Simulation summary

## BaRuO4F (P-1), (001) face, terminated by O over F, from the bulk band edges
HSE06 results
ionization potential: 6.85 eV

## strontium iron uranium oxide (Sr2FeUO6) (P21/c), (10-1) face, terminated by O over O, from the bulk band edges
HSE06 results
ionization potential: 4.70 eV

## RbBa4Sb3O (I4/mcm), (100) face, terminated by 2 Ba over Sb, from the bulk band edges
HSE06 results
ionization potential: 2.58 eV

## Sr3GeO (Pnma), (110) surface, ending in half a plane of Sr4Ge2 over Sr, from the bulk band edges
HSE06 results
ionization potential: 2.35 eV

## Sr3MoO6 (P21/c), (001) surface, ending in O over O and SrMo, from the bulk band edges
HSE06 results
ionization potential: 6.25 eV

## strontium magnesium bismuth antimonide (Sr2MgBiSb) (Cmc21), (130) face, terminated by Sr over Mg, from the bulk band edges
r²SCAN+rVV10 results
ionization potential: 3.31 eV

## Ba6Mn5O16 (Cmce), (001) surface, ending in half a plane of O over Mn, from the bulk band edges
HSE06 results
ionization potential: 6.62 eV

## K3LiP2O7 (C2221), (110) face, terminated by O over Li and O, from the bulk band edges
r2SCAN results
ionization potential: 6.06 eV

## strontium manganese molybdenum oxide (Sr2MnMoO6) (P21/c), (010) face, terminated by O over O, from the bulk band edges
r²SCAN+U results
ionization potential: 5.13 eV

## intermetallic ScRhZn4 (F-43m), (100) face, terminated by Rh over 2 Zn, from the bulk band edges
HSE06 results
ionization potential: 4.19 eV

## lithium gadolinium chloride (LiGdCl4) (I41/a), (112) face, terminated by a half-occupied layer of Cl over Cl, a half-occupied layer of Cl and Cl, from the bulk band edges
HSE06 results
ionization potential: 9.08 eV

## ordered Mg0.5Hg0.5Te (R3m), (01-18) face, terminated by HgTe (out of MgHgTe2) over MgHgTe2, from the bulk band edges
r²SCAN+rVV10 results
ionization potential: 5.58 eV